Computed values

When Ba3P14 (No. 14) is calculated with HSE06 hybrid DFT, the theoretical minimum direct band gap is 2.47 eV.
When YGa3N4 (Cm) is calculated with r2SCAN meta-GGA, the total magnetic moment per atom is 0.00 μB/atom.